{"compound": "one phosphorus atom on suspended defect-free monolayer 1H-WSe₂", "system": "where the atom lands", "method": "RPBE-D3(0) on r2SCAN+rVV10 geometries", "total spin magnetic moment [μB]": 1}
{"compound": "interstitial hydrogen near the interface between HfO₂ and Ge(001)", "system": "1.2 Å into the Ge from interface 2, the lower (001) face of Ge against HfO2, bonded to 1 O at charge +1, bonded to 1 O at charge -1", "method": "DFT-HSE06", "remark": "one site in one model; its depth differs with its charge", "M_tot (spin) for charge state +1 [μB]": 0.00, "d_min of the H atom (bond to O, q = +1) [angstrom]": 0.975, "net atomic charge on the H atom from IAO population analysis, charge state +1 [e]": 0.42}
{"compound": "O vacancy with added N near the amorphous HfO₂/amorphous InGa₃Zn₂O₈ interface", "system": "2.0 Å into the a-HfO₂ from interface 1", "method": "DFT-HSE06", "remark": "one site in one model; the defect moves or rebonds away from this site", "M_tot (spin) for charge state +5 [μB]": 0.00, "d_min of the N atom (bond to O, q = +5) [angstrom]": 1.221, "net atomic charge on the N atom from IAO population analysis, charge state +5 [e]": 0.35}
{"compound": "fluorine adatom defect on an unsupported 2H-WSe₂ monolayer with 4% in-plane biaxial tensile strain", "method": "DFT-HSE06", "remark": "such sites, shapes and spins missed their lab check", "net magnetic moment from spin at q = +1 [μB]": 0.0, "shortest F–Se interatomic distance at charge +1 [angstrom]": 1.76, "vertical distance of F above the outermost atomic plane, charge +1 [angstrom]": 1.47, "net Bader charge of F in the +1 charge state [e]": -0.61, "net magnetic moment from spin at q = 0 [μB]": 1, "shortest F–Se interatomic distance at charge 0 [angstrom]": 1.98}
{"compound": "interstitial oxygen near the interface between GeO₂ and Ge(001)", "system": "5.2 Å deep in the a-GeO₂ layer measured from interface 1, with bonds to 1 Ge and 1 O when charged 0, and to 2 Ge when charged -2", "method": "DFT-HSE06", "remark": "one site in one model; the defect moves or rebonds away from this site; its depth differs with its charge", "M_tot (spin) for charge state -2 [μB]": 0.00, "d_min of the O atom (bond to Ge, q = -2) [angstrom]": 1.732, "net atomic charge on the O atom from IAO population analysis, charge state -2 [e]": -0.86}
{"compound": "near-interface H-decorated B_C defect in the polar-face SiO₂/4H-SiC stack", "system": "at a depth of 3.8 Å in 4H-SiC, measured from interface 1 between its Si face (0001) and SiO₂", "method": "DFT-HSE06", "remark": "one site in one model; the passivant doesn't stay bonded at the defect", "M_tot (spin) for charge state -2 [μB]": 0.00}
{"compound": "O vacancy near the interface of a SiO₂ layer on the polar faces of Al₀.₂₅Ga₀.₇₅N", "system": "within amorphous SiO₂, 1.4 Å from interface 1 (Al₀.₂₅Ga₀.₇₅N (0001), metal face, against SiO₂), site bound to 1 Ga + 2 Si", "method": "DFT-HSE06", "remark": "one site in one model", "M_tot (spin) for charge state +2 [μB]": 0.00, "smallest Si-Ga spacing across the vacancy for defect charge +2 [angstrom]": 4.00}
{"compound": "oxygen vacancy with added sulfur near the interface between HfO₂ and (001) silicon", "system": "in amorphous HfO₂, 0.3 Å from interface 1, where the upper (001) face of Si meets HfO₂", "method": "DFT-HSE06", "remark": "one site in one model", "M_tot (spin) for charge state +1 [μB]": 1, "d_min of the S atom (bond to Si, q = +1) [angstrom]": 2.135, "net atomic charge on the S atom from IAO population analysis, charge state +1 [e]": -0.39, "max. Hirshfeld spin per atom (Si, q = +1) [μB]": 0.51}
{"compound": "V_Ga near the interface of pseudomorphic Al₀.₅Ga₀.₅N on GaN(0001)", "system": "Al₀.₅Ga₀.₅N side, 1.6 Å from interface 1, adjacent GaN (0001) with Ga polarity, 4 N bonded site", "method": "DFT-HSE06", "remark": "one site in one model", "M_tot (spin) for charge state -3 [μB]": 0.00, "shortest N···N separation across the vacancy, charge state -3 [angstrom]": 3.52}
{"compound": "oxygen vacancy near the SiO₂/Si(111) interface", "system": "d = 5.3 Å from interface 1 into a-SiO₂, local coordination 2 × Si", "method": "DFT-HSE06", "remark": "one site in one model", "M_tot (spin) for charge state 0 [μB]": 0.00, "shortest Si···Si separation across the vacancy, charge state 0 [angstrom]": 2.47}
{"compound": "(V_O + H) near the interface of GaN(0001) with overlying Al₂O₃", "system": "Ga-face (0001) GaN/a-Al₂O₃ interface 1, 4.8 Å into the Al₂O₃", "method": "DFT-HSE06", "remark": "one site in one model", "M_tot (spin) for charge state +1 [μB]": 0.00, "d_min of the H atom (bond to Al, q = +1) [angstrom]": 1.655, "net atomic charge on the H atom from IAO population analysis, charge state +1 [e]": -0.28}
{"compound": "N on O's site with added H near the interface of amorphous SiO2 on amorphous InGaZnO4 (model 2)", "system": "6.4 Å into the amorphous InGaZnO4 from interface 1", "method": "DFT-HSE06", "remark": "one site in one model; its depth differs with its charge", "M_tot (spin) for charge state 0 [μB]": 0.00}
{"compound": "O vacancy with added F near the amorphous Al₂O₃/amorphous SiO₂ interface", "system": "0.5 Å into the a-Al₂O₃ from interface 2", "method": "DFT-HSE06", "remark": "one site in one model", "M_tot (spin) for charge state +1 [μB]": 0.00, "d_min of the F atom (bond to Al, q = +1) [angstrom]": 1.771, "net atomic charge on the F atom from IAO population analysis, charge state +1 [e]": -0.48}
{"compound": "oxygen vacancy with 2 incorporated hydrogen atoms near the interface of amorphous La₂O₃ on amorphous HfO₂", "system": "0.5 Å into the a-HfO₂ from interface 1", "method": "DFT-HSE06", "remark": "one site in one model", "M_tot (spin) for charge state -2 [μB]": 0.00}
{"compound": "germanium vacancy (V_Ge) in the vicinity of the Ge(001)-Al₂O₃ interface", "system": "Ge region, 7.6 Å from its upper (001) boundary with Al₂O₃ (interface no. 1), 4 Ge in the site's first coordination shell", "method": "DFT-HSE06", "remark": "one site in one model", "M_tot (spin) for charge state -4 [μB]": 0.00, "shortest Ge···Ge separation across the vacancy, charge state -4 [angstrom]": 2.98}
{"compound": "interstitial H near the interfaces of ZrO₂ on an interfacial SiO₂ layer on Si(001)", "system": "0.7 Å into a-SiO₂ from interface 2 (first SiO₂-ZrO₂ interface), bonded to 1 O for q = +1, to 1 Si for q = -1", "method": "DFT-HSE06", "remark": "one site in one model", "M_tot (spin) for charge state +1 [μB]": 0.00, "d_min of the H atom (bond to O, q = +1) [angstrom]": 0.961, "net atomic charge on the H atom from IAO population analysis, charge state +1 [e]": 0.43}
{"compound": "Hf on In's site near the interface of amorphous HfO2 on amorphous In2O3", "system": "4.1 Å into the amorphous In2O3 from interface 1, at a site bonded to 6 O", "method": "DFT-HSE06", "remark": "one site in one model", "M_tot (spin) for charge state +1 [μB]": 0.00, "d_min of the Hf atom (bond to O, q = +1) [angstrom]": 2.053, "net atomic charge on the Hf atom from IAO population analysis, charge state +1 [e]": 1.66}
{"compound": "interstitial H near the interface of amorphous HfO2 on amorphous SiO2", "system": "3.4 Å into the amorphous SiO2 from interface 1, bonded to 1 O at charge +1, bonded to 1 Si at charge -1", "method": "DFT-HSE06", "remark": "one site in one model", "M_tot (spin) for charge state +1 [μB]": 0.00, "d_min of the H atom (bond to O, q = +1) [angstrom]": 0.964, "net atomic charge on the H atom from IAO population analysis, charge state +1 [e]": 0.40}
{"compound": "Ge vacancy near the SiO₂/strained Si₀.₇₅Ge₀.₂₅(110) interface (in-plane lattice parameter of Si)", "system": "at a depth of 8.7 Å in the Si₀.₇₅Ge₀.₂₅ from interface 1, with 2 Ge + 2 Si as nearest neighbors", "method": "DFT-HSE06", "remark": "one site in one model", "M_tot (spin) for charge state -2 [μB]": 0.00, "smallest Si-Ge spacing across the vacancy for defect charge -2 [angstrom]": 2.83}
{"compound": "an As dangling bond (backed by one Al, one Ga and one In) with added NH2 near the interface of Al2O3 on As-terminated In0.5Ga0.5As(001)", "system": "1.1 Å into the In0.5Ga0.5As from interface 1, the upper As-terminated (001) face of In0.5Ga0.5As against Al2O3", "method": "DFT-HSE06", "remark": "one site in one model; the passivant also bonds to other atoms", "M_tot (spin) for charge state 0 [μB]": 0.00}
{"compound": "O interstitial near the amorphous Al₂O₃/amorphous In₃GaZn₂O₈ interface", "system": "located 1.4 Å from interface 2 within a-Al₂O₃, at q = +2 bonded to 1 Al + 2 O, at q = -2 bonded to 3 Al + 1 In", "method": "DFT-HSE06", "remark": "one site in one model", "M_tot (spin) for charge state +2 [μB]": 0.00, "nearest-neighbor distance of the O atom, to O, charge state +2 [angstrom]": 1.381, "net atomic charge on the O atom from IAO population analysis, charge state +2 [e]": -0.03}
{"compound": "regular Si atom (as a self-trapping site) near the interface of HfO2/SiO2 on Si(110)", "system": "interface 3 (2nd SiO₂/HfO₂) + 0.2 Å into a-HfO₂, site with 4 bonded O", "method": "DFT-HSE06", "remark": "one site in one model", "M_tot (spin) for charge state 0 [μB]": 0.00}
{"compound": "one N₂ molecule on a suspended 1H-MoS₂ monolayer with a MoS₆ vacancy (one Mo plus its six S neighbours)", "system": "in the physisorbed state", "method": "rev-vdW-DF2 on r2SCAN+rVV10 geometries", "remark": "the molecule can also react with the sheet", "total spin magnetic moment [μB]": 6}
{"compound": "N on O's site near the interface of amorphous Al2O3 on amorphous InGaZn4O7", "system": "5.2 Å into the amorphous Al2O3 from interface 1, at a site bonded to 3 Al", "method": "DFT-HSE06", "remark": "one site in one model", "M_tot (spin) for charge state -1 [μB]": 0.00, "d_min of the N atom (bond to Al, q = -1) [angstrom]": 1.778, "net atomic charge on the N atom from IAO population analysis, charge state -1 [e]": -1.14}